{"formula": "ordered PdPtSi0.5Ge0.5", "sg": "P3m1", "case": "superlattice, 1/1 stacking", "xc": "r²SCAN", "mass density [g/cm3]": 12.49, "⟨d_NN⟩ [Å]": 2.471, "unit-cell edge length a [Å]": 4.030, "lattice parameter c [Å]": 6.648, "mean bond length at the Ge site for 7-fold coordination [Å]": 2.514, "mean bond length at the Si site for 7-fold coordination [Å]": 2.462}
{"formula": "ordered Sr0.5Ca0.5GeN", "sg": "P4mm", "case": "superlattice, 1/1 stacking", "xc": "vdW-DF3-opt1", "mean atomic volume [A^3/atom]": 17.0}
{"formula": "YLu", "sg": "P-6m2", "case": "superlattice, 1/1 stacking", "xc": "LAK", "density of electronic states g(E) within roughly 0.4 eV on either side of the Fermi level [states/eV per atom]": 1.524}
{"formula": "CrWB8", "sg": "Pmn2_1", "case": "superlattice, 2/2 stacking", "xc": "r²SCAN", "mean atomic volume [A^3/atom]": 8.0}
{"formula": "MnSeTe", "case": "2D sheet", "xc": "HSE06", "remark": "doubtful: it includes the strain energy of another functional's geometry", "heat of formation [eV/atom]": -0.39}
{"formula": "MnCoN2", "sg": "P-4m2", "case": "superlattice, 4/4 stacking", "xc": "PBEsol+DMFT", "largest long-lived d-shell local moment in the paramagnetic state [μ_B]": 1.988, "largest unscreened (instantaneous) d-shell local moment [μ_B]": 2.664}
{"formula": "ScInTeSe", "sg": "Pm", "case": "superlattice, 1/1 stacking", "xc": "PBEsol", "remark": "doubtful: the gap is so narrow that the bands may be crossed or inverted", "calculated band gap [eV]": 0.13}
{"formula": "potassium chloride", "xc": "GW (G0W0@HSE06)", "calculated band gap [eV]": 8.41, "experimental value": "band gap = 8.7 eV (rock salt, mostly low-temperature values)"}
{"formula": "CaRhGeN", "sg": "P4/nmm", "xc": "PET-OMat-S (machine-learned potential)", "mean atomic volume [A^3/atom]": 17.0}
{"formula": "CrMoB", "sg": "P4/nbm", "case": "superlattice, 2/2 stacking", "xc": "PBEsol", "heat of formation [eV/atom]": -0.36}
{"formula": "Nb2WAl", "sg": "P4/mmm", "xc": "PBEsol", "density of electronic states g(E) within roughly 0.4 eV on either side of the Fermi level [states/eV per atom]": 0.735}
{"formula": "Mg2ZrTiO6", "sg": "R3", "case": "1 + 1 superlattice", "xc": "rigid-ion Morse (force field)", "bulk modulus B [GPa]": 193}
{"formula": "Sr2MnZnO2S2", "sg": "P3m1", "xc": "r²SCAN", "CBM effective mass [mₑ]": 0.27}
{"formula": "Mg4RhAu2Ag", "sg": "R-3m", "xc": "r²SCAN", "heat of formation [eV/atom]": -0.50}
{"formula": "GdLuTi4Ir4", "sg": "P4/mmm", "case": "superlattice, 1/1 stacking", "xc": "PBEsol", "mean atomic volume [A^3/atom]": 18.7}
{"formula": "Ni2CuAl3", "sg": "Cmmm", "xc": "EAM (force field)", "mean atomic volume [A^3/atom]": 13.5}